Task: estimate the DFT-r2SCAN result for LaAg6Sn6 (Immm, #71).
Answer: R at λ = 450 nm 64 %, R at λ = 550 nm 67 %, R at λ = 633 nm 68 % and R at λ = 650 nm 68 %

Q: What does DFT-r2SCAN give for LaFeSiN (P4/nmm, #129)?
A: The R at λ = 450 nm is 37 %, the R at λ = 550 nm is 38 %, the R at λ = 633 nm is 38 % and the R at λ = 650 nm is 38 %.

Q: What does DFT-r2SCAN give for Ti2In (I4/mmm, #139)?
A: The R at λ = 450 nm is 50 %, the R at λ = 550 nm is 50 %, the R at λ = 633 nm is 51 % and the R at λ = 650 nm is 51 %.

Q: What does DFT-r2SCAN give for Sr2Au2Ge (C2/m, #12)?
A: The R at λ = 450 nm is 44 %, the R at λ = 550 nm is 51 %, the R at λ = 633 nm is 53 % and the R at λ = 650 nm is 55 %.

Task: estimate the DFT-r2SCAN result for V3PtBe8 (P3m1, #156).
Answer: R at λ = 450 nm 54 %, R at λ = 550 nm 53 %, R at λ = 633 nm 53 % and R at λ = 650 nm 54 %

Q: What does DFT-r2SCAN give for Zr4IrAu (P4/mmm, #123)?
A: The R at λ = 450 nm is 57 %, the R at λ = 550 nm is 59 %, the R at λ = 633 nm is 57 % and the R at λ = 650 nm is 56 %.

Task: estimate the DFT-r2SCAN result for ScAsTe (P4/nmm, #129).
Answer: R at λ = 450 nm 45 %, R at λ = 550 nm 48 %, R at λ = 633 nm 44 % and R at λ = 650 nm 41 %

Q: What does DFT-r2SCAN give for Nb5Mo4 (I4/mmm)?
A: The R at λ = 450 nm is 61 %, the R at λ = 550 nm is 58 %, the R at λ = 633 nm is 59 % and the R at λ = 650 nm is 60 %.

Q: What does DFT-r2SCAN give for WPd2Ag (P4/mmm, #123)?
A: The R at λ = 450 nm is 53 %, the R at λ = 550 nm is 54 %, the R at λ = 633 nm is 61 % and the R at λ = 650 nm is 62 %.

Task: estimate the DFT-r2SCAN result for Ta5Co (Cmmm).
Answer: R at λ = 450 nm 55 %, R at λ = 550 nm 56 %, R at λ = 633 nm 59 % and R at λ = 650 nm 60 %

Task: estimate the DFT-r2SCAN result for Zr2GaSn (P21/m).
Answer: R at λ = 450 nm 42 %, R at λ = 550 nm 48 %, R at λ = 633 nm 48 % and R at λ = 650 nm 48 %

Q: What does DFT-r2SCAN give for V4Ge2C (Pbam)?
A: The R at λ = 450 nm is 50 %, the R at λ = 550 nm is 55 %, the R at λ = 633 nm is 57 % and the R at λ = 650 nm is 57 %.

Q: What does DFT-r2SCAN give for ScZrGa6 (P4/mmm, #123)?
A: The R at λ = 450 nm is 65 %, the R at λ = 550 nm is 63 %, the R at λ = 633 nm is 60 % and the R at λ = 650 nm is 59 %.

Q: What does DFT-r2SCAN give for YAu2Zn2Ga2 (R-3m, #166)?
A: The R at λ = 450 nm is 48 %, the R at λ = 550 nm is 50 %, the R at λ = 633 nm is 54 % and the R at λ = 650 nm is 56 %.

Q: What does DFT-r2SCAN give for Ba3Bi2MgO9 (P-3m1, #164)?
A: The R at λ = 450 nm is 14 %, the R at λ = 550 nm is 15 %, the R at λ = 633 nm is 16 % and the R at λ = 650 nm is 16 %.

Task: estimate the DFT-r2SCAN result for Ni2CuIn (I4/mmm, #139).
Answer: R at λ = 450 nm 48 %, R at λ = 550 nm 52 %, R at λ = 633 nm 57 % and R at λ = 650 nm 58 %

Task: estimate the DFT-r2SCAN result for ZrTi2Ni2 (P4/mbm, #127).
Answer: R at λ = 450 nm 53 %, R at λ = 550 nm 55 %, R at λ = 633 nm 60 % and R at λ = 650 nm 61 %

Q: What does DFT-r2SCAN give for Sc2Ag3In3 (Pmmm, #47)?
A: The R at λ = 450 nm is 44 %, the R at λ = 550 nm is 48 %, the R at λ = 633 nm is 53 % and the R at λ = 650 nm is 54 %.

Q: What does DFT-r2SCAN give for La2Mg7 (R-3m, #166)?
A: The R at λ = 450 nm is 57 %, the R at λ = 550 nm is 65 %, the R at λ = 633 nm is 68 % and the R at λ = 650 nm is 68 %.

Q: What does DFT-r2SCAN give for Sm3Os (Pnma, #62)?
A: The R at λ = 450 nm is 57 %, the R at λ = 550 nm is 54 %, the R at λ = 633 nm is 54 % and the R at λ = 650 nm is 54 %.

Q: What does DFT-r2SCAN give for La2Ni4InP3 (P-4m2, #115)?
A: The R at λ = 450 nm is 43 %, the R at λ = 550 nm is 45 %, the R at λ = 633 nm is 44 % and the R at λ = 650 nm is 43 %.

Task: estimate the r2SCAN+rVV10 result for Ba2AlSbAs (P21/m).
Answer: R at λ = 450 nm 33 %, R at λ = 550 nm 29 %, R at λ = 633 nm 28 % and R at λ = 650 nm 29 %

Q: What does DFT-r2SCAN give for ScMn2Ge2 (I4/mmm, #139)?
A: The R at λ = 450 nm is 47 %, the R at λ = 550 nm is 49 %, the R at λ = 633 nm is 46 % and the R at λ = 650 nm is 46 %.

Task: estimate the DFT-r2SCAN result for Ta6Nb5Al (Immm, #71).
Answer: R at λ = 450 nm 49 %, R at λ = 550 nm 54 %, R at λ = 633 nm 64 % and R at λ = 650 nm 67 %

Task: estimate the DFT-r2SCAN result for ScZnAl2 (P4/mmm, #123).
Answer: R at λ = 450 nm 59 %, R at λ = 550 nm 60 %, R at λ = 633 nm 55 % and R at λ = 650 nm 54 %

Task: estimate the DFT-r2SCAN result for ThCr2Si2-type BaPd2As2.
Answer: R at λ = 450 nm 42 %, R at λ = 550 nm 51 %, R at λ = 633 nm 55 % and R at λ = 650 nm 55 %

Q: What does DFT-r2SCAN give for DyPt3B (P4mm, #99)?
A: The R at λ = 450 nm is 60 %, the R at λ = 550 nm is 62 %, the R at λ = 633 nm is 64 % and the R at λ = 650 nm is 63 %.

Task: estimate the DFT-r2SCAN result for CaSc4Pt5 (P4/mmm, #123).
Answer: R at λ = 450 nm 33 %, R at λ = 550 nm 57 %, R at λ = 633 nm 65 % and R at λ = 650 nm 66 %

Q: What does r2SCAN+rVV10 give for LiSbPo2 (C2/c)?
A: The R at λ = 450 nm is 66 %, the R at λ = 550 nm is 70 %, the R at λ = 633 nm is 63 % and the R at λ = 650 nm is 62 %.

Q: What does DFT-r2SCAN give for LuNiSi3 (Cmmm, #65)?
A: The R at λ = 450 nm is 51 %, the R at λ = 550 nm is 51 %, the R at λ = 633 nm is 50 % and the R at λ = 650 nm is 50 %.

Task: estimate the DFT-r2SCAN result for Ca3TaNb2N6 (C2/m, #12).
Answer: R at λ = 450 nm 33 %, R at λ = 550 nm 29 %, R at λ = 633 nm 17 % and R at λ = 650 nm 18 %

Task: estimate the DFT-r2SCAN result for HfNi4Zn8 (I4/mmm, #139).
Answer: R at λ = 450 nm 54 %, R at λ = 550 nm 57 %, R at λ = 633 nm 55 % and R at λ = 650 nm 55 %